Calculated properties

r2SCAN on r2SCAN+rVV10 geometries predicts that an F atom (in F4S; bonded to S, and to Co of the surface) of reacted SF6 (split into F4S (on Co) and 2 × F (on Co)) on clean Co(0001) surface (surface concentration Γ = 1.19 nm⁻²) (remark: other products may be lower) has a ground-state QTAIM charge of F of -0.65 e, a QTAIM charge of F in the presence of the core hole, including the hole's charge of -0.02 e and a screening electrons gained by the adsorbate with the core hole (Bader count, which overstates charge transfer) of 0.50. LDA predicts that tetragonal (P42/nmc) Hf0.5Zr0.5O2 doped with 9.38 at.% Ti (cation basis) (0 GPa, Zr15Hf14Ti3O64 quasirandom supercell, single configuration) (remark: not checked against measurements) has an orientationally averaged ε_∞ of 5.51. PBEsol at r2SCAN's lattice predicts that a P-on-In antisite in InP (charge +2, Td symmetry, local vibrational mode: the highest of 2 found about its light atoms, 3-fold degenerate) (remark: further local modes may be missing) has an ω_harm (64-site cell, 1 k-point) of 373 cm⁻¹. ωB97X-D3(BJ) gives the gas-phase insertion WOF4 + SiCl2 → WO(SiCl2F)F3 a ΔS‡(298 K, 1 bar) relative to separated reactants on the singlet surface of -168.6 J/(mol K) and a zero-point energy correction to the activation enthalpy from separated reactants (singlet pathway) of 2.3 kJ/mol. r²SCAN predicts that Ge on Y's site in cubic Y2O3 in Ia-3 (in its lowest form at each charge) (remark: not checked against measurements) has a V_rel (q = +1, E_F = VBM) of -10.2 Å3, a relaxation volume in charge state +1 with the Fermi level at the conduction band minimum of -5.9 Å3, a minimum dE_f/dε over defect orientations for biaxial tensile strain in the (001) plane, q = +1, E_F at the VBM of 60 meV/%, a (dE_f/dε_∥)_max over orientations, (001) biaxial strain, tension positive, q = +1, E_F = E_VBM of 114 meV/%, a rate of change of the formation energy with uniaxial-stress tensile strain along [110], q = +1, Fermi energy at the valence band edge, lowest value over orientations of -5 meV/% and a max ∂E_form/∂ε for [110] uniaxial stress, tension positive, maximum taken over orientations, charge state q = +1, ε_F = VBM of 54 meV/%. r2SCAN+rVV10 gives OH-bearing a-SiO2 + 2.8 HCl(ads)/nm² in a rearranged geometry (1.45 nm² surface cell) (remark: a rebuilt layer, which a real surface needn't reach; one patch of a glass that a learned potential made) a mean Bader charge before modification of surface O bonded to 1 H of the added atoms of -1.69 e, a mean Bader charge of surface O bonded to 1 added H, after modification of -1.49 e, a mean interatomic distance, prior to modification, along the O–Si back bonds that stay intact, for surface O binding 1 added H of 1.637 Å and a mean O–Si back-bond length after modification, intact back bonds of surface O bonded to 1 added H of 1.614 Å. r²SCAN gives an O atom (bonded to 3 Ga; 2.74 Å from the defect) at an O vacancy holding one H (charge -1; as H on metal; the missing O was bonded to 1 In and 2 Ga; nearest metals Ga at 1.6 Å, Ga at 2.2 Å, In at 2.5 Å, Ga at 2.7 Å and Ga at 3.5 Å) in non-crystalline In–Ga–Zn oxide with [In]:[Ga]:[Zn] = 2:3:1 (remark: such values missed their lab check; a learned potential made the glass; it may ionize in a larger cell; metals trap two of the electrons, and in HSE06 such forms are almost never as stable as charge +1) a C_Q (e²qQ/h) of ¹⁷O of 5.01 MHz and a quadrupolar asymmetry parameter η_Q of 0.52. r2SCAN on HSE06 geometries predicts that a complex of a Cl-for-C substitution and H in an interstitial position in 4H-CSi (4H polytype, charge +1, spin 1/2, on the quasi-cubic site of C, about C1 symmetry, nucleus: Cl with 4 Si at 2.21 to 2.51 Å, part of the defect, 2.51 Å from the atom with the most spin) (remark: the isotropic part lacks core polarization; in a test radical the isotropic part was over 25% off the all-electron value) has an isotropic part of the ³⁵Cl hyperfine interaction of 72.7 MHz and an A_aniso(³⁵Cl) (A∥ = A_iso + 2A_aniso) of 1.92 MHz. PBE0-D3(BJ)//ωB97X-D3(BJ) gives the gas-phase ion-pair dissociation e⁻ + SiHFCl2 → SiHFCl⁺ + Cl⁻ + e⁻ (remark: not checked against measurements) a 0 K thermochemical threshold energy of 9.38 eV. RPBE on r2SCAN+rVV10 geometries predicts that single Ta atom on freestanding pristine monolayer 1T-HfSe2 (remark: the same calculation in r2SCAN+rVV10 missed its lab check; may not be converged) has an E_ads at the most favorable site, referenced to the isolated atom, positive for binding of 4.39 eV and a transition-state energy for penetration relative to the free atom of -3.09 eV. r2SCAN+rVV10 predicts that the reaction Zn-O + H2O → Zn-OH + H-O of one molecule with one Zn-O bond in Zn2SiO4 glass (at one 2.09 Å bond picked for a low product, with the attacked Zn bonded to 4 O, and the leaving O to 1 Si and 2 Zn at angles of 97° and 137° to the bond) (remark: a learned potential made the glass) has a zero-point energy correction to the pre-reaction complex energy (relative to the free gas and the empty glass) of 0.14 eV. ωB97M-V/SMD//B3LYP-D4 gives the aqueous cleavage of the Si-H bond of Si(OSiH3)2(SiH3)-H (a cluster model of silicon's native oxide) by F⁻ (3 further explicit waters, etchant at 1 mol/L, associative path) (remark: this method missed its lab check) a contribution of the gas-phase electronic energy to Δ‡G at T = 25 °C of -57.8 kJ/mol, an implicit-solvent correction to the activation free energy at 25 °C of 68.0 kJ/mol, a ΔZPVE term in ΔG‡ (25 °C) of -3.3 kJ/mol, a thermal enthalpy correction to ΔG‡ (excluding ZPE) at 25 °C of -4.3 kJ/mol and an entropic contribution (−TΔS‡) to the Gibbs free energy of activation at 25 °C of 68.7 kJ/mol. B3LYP-D4/C-PCM predicts that the first intermediate in the aqueous cleavage of the In-O bond of [In(OH)3-OSi(OH)3]⁻ (a cluster model of a silicate of In) by H3PO4 (3 further explicit waters, etchant at 1 mol/L, a path on which the metal first binds the new group; at this point: with the bond whole and a new group other than water on the metal) has an indium–oxygen separation along the bond to the leaving group of 2.109 Å. PBE0-D3(BJ) on r2SCAN+rVV10 geometries predicts that one Kr atom in porous organosilicate glass (SiCOH) with two methyl groups to three Si (modelled as Si27C18O45H54) (remark: not checked against measurements; the glass is a bond-switching model) has an incorporation energy at the lowest-energy site (relative to the isolated gas species, negative if bound, median of 5 supercells) of -0.23 eV. ωB97M-V//ωB97X-D3(BJ) gives the production of NH2⁻ plus Ga(NH2) by dissociative attachment of a free electron to vapor-phase Ga(NH2)2 (remark: not checked against measurements) a 0 K thermochemical threshold energy of 0.89 eV. r2SCAN+rVV10 predicts that polar orthorhombic (Pca21) HfO2 with Sr on 3.12% of the cation sites and compensating vacancies on 1.56% of the O sites (+1% biaxially strained (111) film, disorder represented by a single Hf31SrO63 SQS, concerted polarization flip via Pbcm as the oxygens pass between cations from one side of their plane to the other) (remark: not checked against measurements) has a ferroelectric switching barrier of 165.4 meV per formula unit, an energy of the switched state relative to the initial state, with the dopant sites unchanged of 0.1 meV per formula unit, a half the switched polarization along c of 67.4 μC/cm2 and an out-of-plane spontaneous polarization of 38.8 μC/cm2.